First-principles data

rigid-ion Morse (force field) gives BaO6SnSrTi (space group Pmmm) a mean atomic volume of 13.1 Å^3/atom. PBEsol gives Co7Ge6Hf4 (space group Im-3m) a lattice parameter a of 7.739 Å. PBEsol gives a neutral vacancy on the indium sublattice (VIn) (site 2 of 2) in Al2GaIn2P5 (space group Cm) (periodic cell with 30 atoms) (remark: doubtful) a total spin moment ms of the cell of 0.037 μB and a maximum spin magnetic moment on a single atom of 0.006 μB. PBEsol gives germanium incorporated on the silicon sublattice (GeSi) in hexagonal pentatitanium trisilicide (dopant: Ge, 16.7%) an electronic density of states near the Fermi level (within about 0.4 eV) of 0.697 states/eV per atom. PBE gives a neutral vacancy on the nitrogen sublattice (VN) (site 3 of 4) in ordered In0.75Al0.25N (space group Pm) (periodic cell with 32 atoms) a theoretical largest energy gap near the Fermi level of 1.337 eV and a theoretical energy gap between occupied and unoccupied states of 0.000 eV. r²SCAN gives a 2D sheet of HfSeTe (space group P3m1) (layer count 1) a WF of 4.73 eV. AM05 predicts that Al2CuNiPt (space group P3m1) has an electronic density of states near the Fermi level (within about 0.4 eV) of 0.450 states/eV per atom. PBE gives ordered PbS0.5Se0.5 (space group R-3m) a lattice parameter a of 4.323 Å and a lattice constant c of 21.18 Å.